When hexagonal K₃Sb is calculated with r2SCAN, the calculated lowest direct band-gap energy E_dir is 0.825 eV. In experiments on it, the band gap is 1.1 eV (hexagonal, Na3As type, n-type).
We ran r²SCAN+rVV10 on orthorhombic Al₂AsSbO₈ (space group Cmmm, orthorhombic) and found that its harmonic average of the effective mass of holes over crystal directions is 1.307 m0.
When Sn5S2Se2Te (space group R3m) (+1.2% biaxial strain in the (10-10) plane) is calculated with PBEsol, the atomic volume is 26.4 Å³/atom.
When Ti2CoAl (space group F-43m) is calculated with LDA, the atomic volume is 13.4 Å³/atom.
When tetragonal W₃Ta₂Mo (space group P4/mmm, tetragonal) is calculated with PET-MAD-S 1.6 (machine-learned potential) (remark: without LO-TO splitting), the top zone-centre optical mode is 220 1/cm.
We ran HSE06 on tetragonal NiNbGe (space group I4/mmm, tetragonal) and found that its calculated band gap is 0.00 eV.
When wolframite-type GaTaO4 (space group P2/c) is calculated with PBEsol (remark: doubtful), the harmonic average of the effective mass of holes over crystal directions is 2.074 m0.
We ran PET-OMat-S (machine-learned potential) on hexagonal Ga₂Pt₃Ba (space group P6/mmm, hexagonal) and found that its C44 is 45.72 GPa, its Poisson's ratio from the Hill-averaged bulk and shear moduli is 0.310, its polycrystalline longitudinal sound velocity is 3.781 km/s, its vt (polycrystal) is 1.983 km/s and its θD from the mean sound velocity is 244.4 K.
When tetragonal B₂AsN (space group P-4m2, tetragonal) (under biaxial strain of +1.5% in the (001) plane, other dimensions fixed) is calculated with r2SCAN, the strain energy per atom is 6.411 meV/atom and the half-trace of the in-plane stress tensor (compression negative) is 6.955 GPa.
When tetragonal Ga₆ZnMg (space group P4/mmm, tetragonal) is calculated with PET-OMat-S (machine-learned potential), the C11 is 48.79 GPa, the C12 is 49.08 GPa, the C13 is 42.53 GPa, the C33 is 51.46 GPa and the C44 is 4.55 GPa.
When rhombohedral SnTi₂C (space group R3m, rhombohedral) (fixed Ti₂GaC cell) is calculated with LAK, the N(E) within ~0.2 eV of EF is 0.353 states/eV per atom and the ⟨vF⟩ is 5.545 10⁵ m/s.
When trigonal Al₂Ti₆O (space group P-3m1, trigonal) (fixed Ti₆In₂O cell) is calculated with PBEsol (remark: without LO-TO splitting), the top zone-centre optical mode is 449 1/cm.